{"formula": "BaBF5", "sg": "Pmn21", "case": "(100) surface, 12.4 Å film", "xc": "PBEsol", "E_vac − E_CBM [eV]": 1.5}
{"formula": "monoclinic Hf5S6Se2Te2", "sg": "No. 8", "case": "substitutional vanadium impurity at the Hf site (next to 4 S, 1 Se and 1 Te), 1 in 10", "xc": "r²SCAN+D3(BJ)", "a [Å]": 22.69, "b lattice parameter [Å]": 3.646, "unit-cell parameter c [Å]": 9.266, "doped-site bond distance d_avg, averaged over the 6 nearest neighbours [Å]": 2.559, "lattice volume change on a per-atom basis [%]": -1.451}
{"formula": "CrGeO4", "sg": "I41md", "xc": "LAK", "calculated bandgap energy [eV]": 0.0}
{"formula": "W2B3", "sg": "Imm2", "case": "(100) surface, 7.6 Å film", "xc": "HSE06", "density of states within about 0.2 eV of the Fermi energy [states/eV per atom]": 0.252}
{"formula": "monoclinic HgSn2Se3", "sg": "No. 15", "xc": "PBEsol", "a [Å]": 6.091, "b lattice parameter [Å]": 13.99, "unit-cell parameter c [Å]": 16.74, "conventional-cell β [°]": 97.31}
{"formula": "FrAgS", "sg": "Cmcm", "xc": "mTASK", "calculated bandgap energy [eV]": 3.7}
{"formula": "monoclinic CrLiBr4", "sg": "No. 10", "xc": "r²SCAN+rVV10", "mean interlayer distance [Å]": 6.066}
{"formula": "hexagonal CuTi6Te2", "sg": "No. 189", "case": "(10-10) slab, 6.1 Å film", "xc": "r2SCAN", "work function [eV]": 3.7}